First-principles data

| crystal | case | theory | remark | segregation energy from a substitutional site in bulk Mo (negative if bound) (most stable site) [eV] |
|---|---|---|---|---|
| Ta at the Σ5 (001) twist grain boundary in bcc Mo | area per solute atom of 0.99 nm² | DFT-PBEsol | the same calculation in r2SCAN missed its lab check | -0.04 |